Calculated properties

1. P4mm PbTiO3(001) slab between two SrO-terminated SrRuO3(001) electrodes held at the same potential, 17 cation planes thick, ending in TiO2, cubic perovskite SrRuO3 strained to fit the film, abrupt single-domain model, with Hf in place of all the outermost cations at its top interface, polarized toward the top interface, planes counted from the interface that the polarization points away from: r2SCAN+rVV10 (remark: not checked against measurements) layer-projected DOS at the Fermi energy, cation layer 1 0.011 per eV per cation, layer-projected DOS at the Fermi energy, cation layer 2 0.0023 per eV per cation, layer-projected DOS at the Fermi energy, cation layer 3 0.00026 per eV per cation, layer-projected DOS at the Fermi energy, cation layer 4 8.8e-05 per eV per cation, layer-projected DOS at the Fermi energy, cation layer 5 1.2e-05 per eV per cation, layer-projected DOS at the Fermi energy, cation layer 6 2.7e-06 per eV per cation
2. copper dialuminide (CuAl2) [I4/mcm], off-center Zr on the Cu site: r2SCAN + defect scattering theory (remark: not checked against measurements; a host atom left its site as it relaxed; may depend on the cell's size) direction-averaged residual resistivity per atomic percent in the dilute limit 16.2 μΩ cm per at.%, Δρ0,a/c in the dilute limit 16.6 μΩ cm per at.%, c-axis residual resistivity per atomic percent in the dilute limit 15.4 μΩ cm per at.%
3. the reaction Ti(CH3)* + H* → Ti* + CH4* on Al-terminated γ-TiAl(110): harmonic transition-state theory on optB88-vdW//rev-vdW-DF2 (remark: the same calculation in rev-vdW-DF2 missed its lab check on barriers; the saddle is only one stage's, and another may be higher; DFT didn't follow the whole path) log10 of the forward rate constant in s⁻¹ at 200 °C, per site at unit coverages 4.2, log10 of the forward rate constant in s⁻¹ at 300 °C, per site at unit coverages 5.9, log10 of the forward rate constant in s⁻¹ at 400 °C, per site at unit coverages 7.1, log10(k_rev/s⁻¹) at 300 °C, per site at unit coverages 8.4
4. pristine monoclinic HfO2(-111), reaction Hf(HCOO)* + HCOOH(g) → Hf(HCOO)2* + H* (on O) at a top Hf atom (originally bonded to 6 O), cell area 1.31 nm²: r2SCAN+rVV10 (remark: not checked against measurements; a state may be metastable) ligand uptake energy (negative = exothermic) -2.04 eV
5. the gas-phase reaction GaF3(AsH3) → GaF3 + AsH3: a collision-limit estimate on r2SCAN-D4//PBE0-D3(BJ) (remark: not checked against measurements) log10 of the upper-bound first-order rate constant (s⁻¹) in the high-pressure limit at 200 °C 8.7, log10 of the upper-bound first-order rate constant (s⁻¹) in the high-pressure limit at 300 °C 10.1, log10 of the upper-bound first-order rate constant (s⁻¹) in the high-pressure limit at 400 °C 11.1
6. C at the Σ7 (321)[-111] symmetric tilt grain boundary in bcc W, interstitial, 2.66 solute atoms per nm²: r2SCAN + Landauer transport (remark: this method missed its lab check on pure metals' clean boundaries; may not be converged) solute contribution to the specific grain boundary resistance 0.23 fΩ m², AR 1.40 fΩ m², mean electron reflectance 53.7 %, area-normalized Landauer conductance 0.3836 ×10¹⁵ S/m²
7. amorphous Ta2O5 with 4.7 OH per nm², MoCl5 adsorbed on a full inhibitor layer of aniline (bound by aniline + OH* → C6H6N* + H2O; 3.9 per nm²), 1.27 nm² cell: transition-state theory on r2SCAN+rVV10 (remark: not checked against measurements; its electronic state is in doubt; one patch of a glass that a learned potential made; the adsorbed precursor is ionized, so this holds only at about one per cell; the slab has a lower form; with estimated vibrations) Arrhenius activation energy of molecular desorption at 400 °C 0.78 eV, log10 of the frequency factor for molecular desorption in s⁻¹ at 400 °C 16.4, log10[k_des,mol (s⁻¹)] at 250 °C 8.8, log10[k_des,mol (s⁻¹)] at 400 °C 10.5, log10[k_des,mol (s⁻¹)] at 550 °C 11.6
8. amorphous Al2O3 with 7.2 OH per nm², inhibitor layer of benzoic acid (bound by PhCOOH + OH* → C7H5O2* + H2O), 1.11 nm² cell: optB88-vdW//r2SCAN+rVV10 (remark: r2SCAN+rVV10 missed its lab check on layers' densities and losses; one patch of a glass that a learned potential made; the slab has a lower form) number of molecules per unit area at saturation (until sites run out or further molecules gain over 1.0 eV less than the first) 4.5 molecules per nm²
9. amorphous oxide with a metal composition of In:Ga:Zn = 1:2:1, Ga atom (bonded to 4 O; 3.56 Å from the defect) at interstitial H (charge -1; as a hydroxyl; nearest metals Zn at 2.3 Å, Ga at 2.4 Å, Zn at 2.9 Å, In at 2.9 Å and Ga at 3.0 Å): r²SCAN (remark: such values missed their lab check; a learned potential made the glass; metals trap two of the electrons, and in HSE06 such forms are almost never as stable as charge +1; includes a lasting rearrangement of the glass) quadrupole interaction constant C_Q of the ⁷¹Ga nucleus 12.7 MHz, quadrupole asymmetry parameter η 0.86
10. solid Ga(C10H18NO2)2Cl (C10H18NO2 has SMILES CCOCCCN=C(C)C=C(C)[O-]), P21/c molecular crystal with 4 formula units in the primitive unit cell: rev-vdW-DF2 average length of the Ga–Cl bonds 2.283 angstrom, average length of the Ga–O bonds 1.914 angstrom, average length of the Ga–N bonds 2.045 angstrom, minimum intermolecular Cl–H distance 2.71 angstrom, minimum intermolecular C–H distance 2.71 angstrom, shortest H···H contact between neighboring molecules 2.16 angstrom
11. non-crystalline InGaZnO4 formed by cooling at 270 kelvin per picosecond, O atom (bonded to 3 Zn; 3.39 Å from the defect) at an O vacancy holding two H (charge 0; as two H on metals; the missing O was bonded to 2 Ga and 1 Zn; nearest metals Zn at 1.8 Å, Ga at 2.0 Å, Ga at 2.2 Å, In at 3.6 Å and Zn at 3.7 Å): HSE06 on r2SCAN geometries (remark: such values missed their lab check; a learned potential made the glass; includes a lasting rearrangement of the glass) ¹⁷O quadrupole coupling C_Q (eQV_zz/h) 5.97 MHz
12. Al(acac) adsorbed on Rh(211), acac: acetylacetonate: optB88-vdW//rev-vdW-DF2 (remark: the same calculation in rev-vdW-DF2 missed its lab check) ΔE_form (ref. Al(s), CH4(g), H2O(g), H2(g)) 0.47 eV
13. beta-gallia [C2/m], nickel dopant on a gallium site, 6-coordinate Ga site, mean Ga–O bond length 2.00 Å, spin-only moments 0 μB (charge +1) and 1 μB (charge 0): HISS (remark: such values missed their lab check) E(q = +1, Req of q = 0) − E(q = +1, Req of q = +1) 1.13 eV, SHR in charge state +1, from the geometry of charge state 0 22, effective vibrational quantum ħΩ at charge +1 along the generalized coordinate Q between charge states +1 and 0 47 meV, E(q = 0, Req of q = +1) − E(q = 0, Req of q = 0) 1.16 eV, SHR in charge state 0, from the geometry of charge state +1 24, effective vibrational quantum ħΩ at charge 0 along the generalized coordinate Q between charge states +1 and 0 42 meV
14. amorphous oxide with a metal composition of In:Ga:Zn = 1:3:6, O atom (of a hydroxyl; neighbours Zn at 1.94 Å (which has 4 O), Zn at 2.03 Å (5 O), Zn at 2.07 Å (4 O); H at 1.020 Å; 1.02 Å from the defect) at interstitial H (charge +1; as a hydroxyl; nearest metals Zn at 2.2 Å, Zn at 2.4 Å, Zn at 2.4 Å, Ga at 2.6 Å and Zn at 2.8 Å): HSE06 on r2SCAN geometries (remark: such values missed their lab check; a learned potential made the glass; includes a lasting rearrangement of the glass) ¹⁷O quadrupole coupling C_Q (eQV_zz/h) -2.67 MHz, quadrupole asymmetry parameter η 0.44
15. SiGe (F-43m) with C on 0.926% of the Si sites (2.2×10²⁰ cm⁻³), ordered alloy, periodic array of neutral dopants, at the undoped r2SCAN lattice, no spin-orbit coupling: LAK on r2SCAN geometries (remark: not checked against measurements) energy of the L valley above the CBM (undoped) 0.451 eV, L-valley energy shift with respect to the CB edge due to doping -0.061 eV
16. reaction Ti(N(CH3)2)4* → Ti(CH3NCH2)(N(CH3)2)3* + H* on Si-terminated C49-TiSi2(021) (axes a < c < b): harmonic transition-state theory on rev-vdW-DF2 (remark: this method missed its lab check on barriers) 200 °C forward rate constant, log10(k/s⁻¹) 4.1, 300 °C forward rate constant, log10(k/s⁻¹) 5.7, 400 °C forward rate constant, log10(k/s⁻¹) 6.8, log10(k_rev/s⁻¹) at 300 °C, per site at unit coverages -1.2, log10 γ at 300 °C, γ = reaction probability per gas-surface collision -3.6
17. stack of MoS2, MoS2 and WS2 (bottom to top) in AbA BcB AbA stacking, stacking listed bottom to top, anions in uppercase, layers strained to a common in-plane lattice constant: rev-vdW-DF2 with spin-orbit coupling (remark: not checked against measurements) absolute Γ-point VBM position (referenced to the vacuum above) -5.485 eV, layer 1 character of the valence-band maximum (bottom layer = 1) 16 %, layer 2 character of the valence-band maximum (bottom layer = 1) 57 %, layer 3 character of the valence-band maximum (bottom layer = 1) 27 %, conduction band minimum at 0.53 of the way along Γ–K relative to the top vacuum level -4.436 eV, share of the CBM partial charge density in layer 1 from the bottom 46 %
18. monoclinic hafnium dioxide, ruthenium interstitial, charge-state-specific ground-state geometry: HSE06 (remark: not checked against measurements) relaxation volume ΔV_rel of the 0 charge state 10.0 Å³, rate of change of formation energy with (001) in-plane biaxial tensile strain at charge 0 -246 meV/%, strain derivative of the defect formation energy under uniaxial tension along [100], charge state 0 -180 meV/%
19. β-Si3N4(0001) with 6.0 NH2 and 6.0 NH per nm², band of the bend of NH bonded to two Si (the 2nd highest in wavenumber of 4 such; one mode per cell) at the reacting site after the step N-HfCl3* + NH3 → N-HfCl2(NH2)* + HCl (earlier: HfCl4 binds at N-H and loses Cl as HCl), 1.5 nm² cell: r2SCAN+rVV10 (remark: such values missed their lab check in r2SCAN+rVV10; the product may have lower forms) harmonic frequency 1152 1/cm, ν̃_harm with H replaced by ²H 992 1/cm
20. Lu3Ni8Al [P63/mmc], r²SCAN geometry: LAK + Boltzmann transport with a constant mean free path (remark: the same calculation in r2SCAN missed its lab check) low-field Hall coefficient R0 for H ∥ a at T = 295 K -1.74 ×10⁻¹⁰ m³/C, low-field ordinary RH (295 K, H ∥ c) 11.4 ×10⁻¹⁰ m³/C, ordinary Hall effect (OHE) coefficient averaged over orientations at 295 K (weak field, negative for electrons) 2.64 ×10⁻¹⁰ m³/C
21. isolated system of one neutral bromine atom and one neutral xenon atom, lowest-energy electronic solution found, vs. two non-interacting atoms: scalar-relativistic ωB97M-V (remark: not checked against measurements) interaction energy ΔE_int at 0.7 Å 947.5 eV, interaction energy ΔE_int at 0.8 Å 578.8 eV, interaction energy ΔE_int at 0.9 Å 366.1 eV, interaction energy ΔE_int at 1 Å 241.9 eV, interaction energy ΔE_int at 1.1 Å 165.2 eV, interaction energy ΔE_int at 1.2 Å 114.9 eV
22. isolated system of one neutral nickel atom and one neutral selenium atom, lowest-energy electronic solution found, vs. two non-interacting atoms: scalar-relativistic Hartree-Fock (remark: not checked against measurements) interaction energy ΔE_int at 0.6 Å 841.6 eV, interaction energy ΔE_int at 0.7 Å 486.9 eV, interaction energy ΔE_int at 0.8 Å 289.2 eV, interaction energy ΔE_int at 0.9 Å 170.2 eV, interaction energy ΔE_int at 1 Å 101.8 eV, interaction energy ΔE_int at 1.1 Å 63.30 eV
23. wet chemical oxidation of the Si-Si bond in silicon (cluster model Si(OH)3-SiH3) by aqueous HO2⁻, with 3 extra water molecules treated explicitly, 1 mol L⁻¹ etchant, oxidation via a multistep mechanism: r2SCAN-D4/SMD//B3LYP-D4 (remark: this method missed its lab check; the change with temperature is unreliable) per-bond log10 TST rate (rate in s⁻¹) for 1 M etchant at T = 80 °C 8.7
24. Ag [Fm-3m], H migration by the interstitial mechanism, at the highest saddle for diffusion in three dimensions, H next to 3 Ag: r²SCAN lower H vibrational frequency ħω normal to the jump path in a rigid host lattice 142 meV, ħω of H (stiffer of two modes perpendicular to the path, fixed host) 142 meV
25. phosphosilicate glass (PSG) with P:Si = 1:8 (Si32P4O74 model), one NO molecule, most favorable site in one cell, center to nearest glass atom 2.77 Å before insertion, shortest contact after insertion 2.64 Å for N–O: r2SCAN on r2SCAN+rVV10 geometries (remark: not checked against measurements; the glass is a bond-switching model; the search can miss sites where the gas takes an electron or reacts) E_sol (vs. free gas, < 0 if bound) -0.09 eV
26. diamond cubic elemental silicon, substitutional manganese, charge-state-specific ground-state geometry: HSE06 formation energy relative to the unstrained crystal at -1.5% hydrostatic volume strain, charge -1, Fermi energy at the valence band edge 52 meV, formation energy relative to the unstrained crystal at +1.5% hydrostatic volume strain, charge -1, Fermi energy at the valence band edge -55 meV, formation energy shift for q = -1 at EF = EV under -2% in-plane biaxial strain on (001), energetically preferred orientation -126 meV, formation energy shift for q = -1 at EF = EV under +2% in-plane biaxial strain on (001), energetically preferred orientation -432 meV, strain-induced shift in formation energy for the lowest-energy defect orientation, uniaxial stress along [110], +1% strain, q = -1, EF = E_VBM -101 meV
27. free-standing ZrO2 slab (parent phase: tetragonal P42/nmc, orientation: (110), cation layers: 2), 2 adsorbed H2O per face per 26 Å² surface unit cell, indices based on a 3.6 × 3.6 × 5.2 Å unit cell: r2SCAN+rVV10 (remark: not checked against measurements) ⟨M–OH⟩ bond length for surface OH shared by 2 metal centers 2.23 angstrom, mean Bader charge qB of surface OH species shared by 2 metal centres -0.69 e
28. gas-phase dissociative electron attachment e⁻ + GeCl(NMe2)2 → GeCl(NMe2) + NMe2⁻: r2SCAN-D4//ωB97X-D3(BJ) (remark: not checked against measurements) thermochemical threshold at 0 K 0.50 eV
29. CoCl2(10-14), reaction Co* + 2 Cl* + 2 C2H6(g) → Co vacancy + Co(C2H5)2(g) + 2 HCl(g) at a top Co atom (originally bonded to 5 Cl), cell area 1.49 nm²: RPBE//r2SCAN+rVV10 (remark: r2SCAN+rVV10 missed its lab check on which materials etch; another spin state is close in energy) overall reaction energy per removed atom 4.46 eV
30. HfO2/SiO2 (IL)/Si(001), O vacancy (charge 0; 2.2 Å into the amorphous SiO2 from the Si/SiO2 interface at the channel's lower face; nearest its centre are Si at 1.3 Å, Si at 1.3 Å and O at 2.1 Å) in a stack: PBEsol on HSE06 geometries (remark: atoms' shifts narrowly missed their lab check; one small model of the interface) defect-induced initial-state O 1s core-level shift for one atom 3.8 Å from the defect center -0.01 eV
31. splitting of (CH3)3CNH2* into CH3C(CH3)CH3* + NH2* on the mixed nitrogen/titanium-terminated TiN(100) surface: r2SCAN+rVV10//rev-vdW-DF2 (remark: not checked against measurements) reaction energy at infinite separation of the adsorbed species 0.20 eV
32. amorphous SiO2 with 4.1 OH/nm², reaction O-H* + (O)2Zr(C5H5)(NMe2)* → (O)3Zr(C5H5)* + HNMe2 (later ligand exchange; following O-H* + ZrCp(NMe2)3 → O-Zr(C5H5)(NMe2)2* + HNMe2 and then O-H* + O-Zr(C5H5)(NMe2)2* → (O)2Zr(C5H5)(NMe2)* + HNMe2; the grafted Zr is bonded to two O of the surface), surface supercell of 1.45 nm²: rev-vdW-DF2//r2SCAN+rVV10 (remark: r2SCAN+rVV10 missed its lab check on barriers; may be largely strain; one patch of a glass that a learned potential made) activation energy 0.17 eV, reverse reaction barrier relative to the adsorbed product state 0.44 eV, energetic span δE, max(Ej − Ei) with state j after state i, desorption included 0.56 eV